First-principles data

formula, space group, functional, result, experiment
BaSrHf2O6, Imm2, r2SCAN, density 7.95 g/cm³; signed distance to the hull of all other phases (positive above) 13 meV atom⁻¹; cohesive energy (E_coh) 7.00 eV per atom, -
RhAsSe, P2_13, r2SCAN+rVV10, density 8.10 g/cm³; cohesive energy (E_coh) 4.54 eV per atom, "RhAsSe (pyrite-type derivative): density = 8.16 g/cm³ (298 K, X-ray density)"
Y3Ca2As3, I4/mmm, r2SCAN, density 3.96 g/cm³; cohesive energy (E_coh) 4.46 eV per atom, -
LiTi3P4, C2/m, r2SCAN, density 3.56 g/cm³; cohesive energy (E_coh) 4.70 eV per atom; density of states at the Fermi level 0.428 per eV per atom, -
Al3Au2AgOs2, P4/mmm, PBEsol, density 13.49 g/cm³; density of states at the Fermi level 0.46 per eV per atom, -
BiRu2La5, I4/mcm, PBEsol, density 8.26 g/cm³; density of states at the Fermi level 1.00 per eV per atom, -
Ti3O5F, P4/mmm, r2SCAN+rVV10, density 4.31 g/cm³; cohesive energy (E_coh) 6.61 eV per atom; density of states at the Fermi level 0.098 per eV per atom, -
MoCoP, P4/nmm, PBEsol, density 8.62 g/cm³; density of states at the Fermi level 0.95 per eV per atom, -
MnSiP, Aea2, r2SCAN, density 5.22 g/cm³; signed distance to the hull of all other phases (positive above) 142 meV atom⁻¹; cohesive energy (E_coh) 3.99 eV per atom, -
NaVO3, Cc, r2SCAN, density 3.69 g/cm³; cohesive energy (E_coh) 5.30 eV per atom, "NaVO3 (β, metamunirite, Pnma): density = 2.92 g/cm³ (calculated from unit cell, X-ray)"
LiPd2B, R3m, r2SCAN, density 7.31 g/cm³; cohesive energy (E_coh) 4.15 eV per atom; density of states at the Fermi level 0.438 per eV per atom, -
BaPoO3, R3c, r2SCAN+rVV10, density 7.65 g/cm³; signed distance to the hull of all other phases (positive above) -53 meV atom⁻¹; cohesive energy (E_coh) 4.68 eV per atom, -
GaSiS, R-3m, r2SCAN+rVV10, density 3.38 g/cm³; cohesive energy (E_coh) 4.13 eV per atom, -
FeNb4Si, P4/mcc, r2SCAN, density 7.79 g/cm³; signed distance to the hull of all other phases (positive above) 79 meV atom⁻¹; cohesive energy (E_coh) 6.10 eV per atom; density of states at the Fermi level 0.91 per eV per atom, -
tetragonal LiBO2, -, r2SCAN, density 2.90 g/cm³; signed distance to the hull of all other phases (positive above) -25 meV atom⁻¹; cohesive energy (E_coh) 5.92 eV per atom, LiBO2 (P21/c): density = 2.18 g/cm³
Li3CsF4, P-62c, r2SCAN, density 3.11 g/cm³; signed distance to the hull of all other phases (positive above) 44 meV atom⁻¹; cohesive energy (E_coh) 4.17 eV per atom, -